First-principles data

At the DFT (r2SCAN) level, monoclinic Eu2Ca4Sn3Pb5 (space group C2) shows a formation energy of -0.57 eV per atom. At the DFT (r2SCAN) level, rhombohedral Mn5Te6 (space group R-3) (remark: doubtful: it relaxed to a cell whose proportions differ from the given one's by over 8%) shows a formation energy of -0.50 eV per atom. According to optPBE-vdW, tetragonal Li2PbGeSe4 (space group I-42m) (remark: doubtful: it includes the strain energy of another functional's geometry) has a formation energy of -0.76 eV per atom. At the DFT (PBEsol) level, monoclinic Sc6GeSe2S3 (space group C2/m) shows a formation energy of -1.74 eV per atom. According to SevenNet-0 (machine-learned potential), trigonal ScU3Co6Ge2 (space group P3m1) has a formation energy of -0.43 eV per atom. According to hybrid DFT (HSE06), LuPd2Si (space group Pnma) (remark: doubtful: it includes the strain energy of another functional's geometry) has a formation energy of -1.13 eV per atom. At the SOGGA level, orthorhombic Mg2LaPd (space group Cmcm) shows a formation energy of -0.48 eV per atom. At the DFT-LDA level, YRhPdIn (space group F-43m) (remark: doubtful: it includes the strain energy of another functional's geometry) shows a formation energy of -0.77 eV per atom. At the r2SCAN+SOC level, monoclinic Hf2Ta3Nb3C8 (space group C2/m) (remark: doubtful: it includes the strain energy of another functional's geometry) shows a formation energy of -0.84 eV per atom. At the DFT (r2SCAN) level, tetragonal Cu4Ni (space group I4/m) shows a formation energy of 0.02 eV per atom. According to vdW-DF2, tetragonal W3MoCr2 (space group P4/mmm) (remark: doubtful: it includes the strain energy of another functional's geometry) has a formation energy of 0.10 eV per atom. At the hybrid DFT (HSE06) level, orthorhombic TaTi4Pt3 (space group Cmmm) (remark: doubtful: it includes the strain energy of another functional's geometry) shows a formation energy of -0.73 eV per atom. At the r2SCAN+D3(BJ) level, Ag2Cu4AsPS8 (space group Pm) (remark: doubtful: it includes the strain energy of another functional's geometry) shows a formation energy of -0.32 eV per atom. At the r2SCAN+SOC level, W4Ir5Zn (space group P4/mmm) (remark: doubtful: it includes the strain energy of another functional's geometry) shows a formation energy of -0.29 eV per atom. At the MS0 level, PbMn2I6 (space group C2/m) (remark: doubtful: it includes the strain energy of another functional's geometry) shows a formation energy of -0.76 eV per atom. According to SevenNet-l3i5+D3(BJ) (machine-learned potential), a sheet of Sn3S5Se (space group P31m) (1 layer) has a formation energy of -0.43 eV per atom.